Compound & Symmetry & System & experiment & Theory & Remark & Result \\
\hline
NiSe₂ & P6₃/mmc & - & - & r²SCAN+rVV10 & - & D(E) averaged from about 0.2 eV below to about 0.2 eV above E_F 0.547 states/eV per atom; total energy with respect to the pyrite-type structure 129.4 meV/atom \\
Ta3Co3Cu4 & P3m1 & - & - & MACE-MPA-0 (machine-learned potential) & - & E_f 0.27 eV per atom \\
AlGaTa₂O₈ & Cm & - & - & MACE-MPA-0 (machine-learned potential) & without LO-TO splitting & highest phonon wavenumber at q = 0 (without LO–TO splitting) 880 cm⁻¹ \\
Se & C222₁ & - & Se (hexagonal, P3121): band gap = 1.74 eV (300 K) & evGW0@r²SCAN & - & calculated E_g 1.77 eV \\
Al₂TeO₆ & P3̄1m & ε_biax = -3% in the (112̄0) plane & - & HSE03 & - & calculated E_g 3.92 eV \\
Hf₄O₄TeS₃ & I4mm & - & - & LMBJ & - & hole effective mass (harmonic mean over directions) 0.572 mₑ \\
C₅H₄N₂O₂ & P2₁/m & -2% axial strain in the [010] direction & - & HSE06+D3 & doubtful & electron effective mass 2.75 mₑ \\
C₂I₄O₂Pt₂ & C2/c & ε_biax = -2.25% in the (001) plane & - & optB88-vdW & doubtful & hole effective mass (harmonic mean over directions) 2.337 mₑ \\
HfVSn₂S₈ & P3m1 & ε_biax = +0.5% in the (0001) plane & - & DFT-LDA & - & calculated E_g 0.00 eV \\
C₆H₄Br₂O₂S & Pc & ε_biax = +1% in the (001) plane & - & r²SCAN+D3(BJ)-ATM & - & electron effective mass 0.99 mₑ \\
Ca6SbP5 & P31m & - & - & r²SCAN & - & average volume per atom 25.7 Å³/atom \\
Mg3ZnPb2S4Se2 & P1 & +1.5% biaxial strain in the (001) plane & - & mBJ & - & calculated E_g 2.63 eV \\
MgZrIrCo & P4̄3m & - & - & GGA-PBEsol & - & D(E) averaged from about 0.4 eV below to about 0.4 eV above E_F 0.426 states/eV per atom; spin polarization around the Fermi energy 10.05 %; maximum site-projected spin moment 0.553 μ_B \\
TaNi₅ & P6̄2m & - & - & EAM (force field) & - & average volume per atom 11.6 Å³/atom \\
CdBiAsO₅ & P1̄ & ε_biax = -1.5% in the (001) plane & - & HSE & - & calculated E_g 4.38 eV \\
BeHgZn₂S₄ & R3m & - & - & GGA-PBEsol & - & E_f -0.65 eV per atom \\
MgAgCl₃ & R3̄ & - & - & DFT-LDA & - & calculated E_g 2.67 eV \\
Mg₂ZnAs₂ & Ibam & +3% axial strain in the [001] direction & - & PET-OMAD-S (machine-learned potential) & - & average volume per atom 19.6 Å³/atom \\
La₂AsTe & Cmme & - & - & r²SCAN & - & mass density 6.231 g/cm^3; avg. NN distance r_NN 3.102 Å; length of lattice vector a 8.926 Å; lattice parameter b 12.70 Å; lattice constant c 9.032 Å; average of the 6 shortest interatomic distances from the As site 3.107 Å \\
Sr2Pt6Si & C2/m & -1.5% uniaxial strain along [100] & - & GGA-PBEsol & - & calculated E_g 0.00 eV \\
ordered AlP₀.₇₅Sb₀.₂₅ & P4̄m2 & cell parameters taken from Al₄As₃Sb & - & r²SCAN & - & avg. NN distance r_NN 2.490 Å; average of the 4 shortest interatomic distances from the P site 2.466 Å \\
C₁₀H₆P₄O₄ & Fmmm & - & - & r²SCAN+D3(BJ) & - & average volume per atom 13.6 Å³/atom \\
ZrIr₇ & Fm3̄m & -1% axial strain in the [110] direction & - & r²SCAN & - & D(E) averaged from about 0.2 eV below to about 0.2 eV above E_F 0.692 states/eV per atom; total energy per atom referenced to zero strain 2.534 meV/atom; tension-positive uniaxial stress -5.483 GPa \\
TiMoTaO₆ & P3̄1c & - & - & GGA-PBEsol & - & maximum site-projected spin moment 2.044 μ_B \\